Computed values

We ran r²SCAN on r²SCAN+rVV10 geometries on a surface N atom (bonded to 3 Si, and to Hf of the adsorbate; 1.2 Å below the adsorbate-free surface's top heavy atom) beside the adsorbed product of the step N-H* + N-Hf(NMe2)3* → (N)2Hf(NMe2)2* + HNMe2 (earlier: Hf(NMe2)4 binds at N-H and loses NMe2 as HNMe2) on (0001)-oriented β-Si3N4 with surface concentrations of 6.0 × 10¹⁴ NH2/cm² and 6.0 × 10¹⁴ NH/cm² (surface coverage 0.67 nm⁻²) (remark: the product may have lower forms) and found that its initial-state Bader charge of N (no core hole) is -2.29 e and its Q_Bader of N (final state, incl. core-hole charge) is -1.72 e.